First-principles data

r2SCAN+rVV10 gives LuCdInSe₃ (space group Cmcm, no. 63) a volume of 27 Å3/atom.
r2SCAN predicts that K₃Cu₄Se₄ (space group C2/m, no. 12) (wavelength: 633, thickness: 10) has a b* (yellowness/blueness) of 2, a chroma √(a*² + b*²) of 3, an α_sol (flat surface) of 74 %, a T_vis (daylight, 10 nm thick film) of 75 %, a bandwidth of hyperbolic dispersion of 1.17 eV and a ΔR between polarizations at 633 nm of 14 points.
r2SCAN+rVV10 gives Bi2O2S (space group Cmce) a formation energy per atom of -1.1 eV atom⁻¹.
r2SCAN gives calcium magnesium nitride (space group P3̄m1, no. 164) (remark: without LO-TO splitting) a highest optical phonon frequency at Γ of 514 1/cm.
r2SCAN gives marcasite-type osmium ditelluride a ratio of maximum to minimum directional lattice thermal conductivity at 300 K from the Boltzmann transport equation with the r2SCAN functional of 1.59, a minimum principal component of κph(300 K) from the BTE at the r²SCAN level of 24.47 W/m·K, a mean relative phonon linewidth at 300 K (BTE, r2SCAN) of 0.2 %, a maximum directional lattice thermal conductivity at 300 K from the Boltzmann transport equation with r2SCAN of 38.89 W/m·K, a thermal-conductivity-weighted median phonon mean free path at 300 K from r2SCAN BTE calculations of 85.3 nm and a lattice contribution to the thermal conductivity at 300 K (directional average, single isotope per element, r2SCAN + BTE) of 33.67 W/m·K.
r2SCAN gives Mg2ScTaN4 (space group I-4m2) a magnetic moment per atom of 0.0 μ_B/atom.
r2SCAN+rVV10 predicts that Ti₂TaCu₂ (space group I4/mmm, no. 139) has a volume of 15 Å3/atom.
r2SCAN+rVV10 gives K₂Na₂BeP₂ (space group R3̄m, no. 166) a volumetric mass density of 1.70 g/cc, a decomposition energy ΔEd (compound minus competing phases) of 50 meV/atom and a cohesive energy Ec of 2.62 eV atom⁻¹.
HSE06 gives sodium tetrabromoaluminate (space group I4₁/a, no. 88) a calculated smallest direct band-gap energy Eg,dir of 5.33 eV.
r2SCAN+rVV10 predicts that Y₃C₂ (space group P3̄m1, no. 164) has a calculated bandgap of 0.0 eV.
r2SCAN predicts that Li2Ca3C4 (space group I4/mmm) has a formation energy per atom of -0.1 eV atom⁻¹.
r2SCAN predicts that K2Au (space group I4/mmm) has an electrical resistivity at 300 K of 45 μΩ·cm.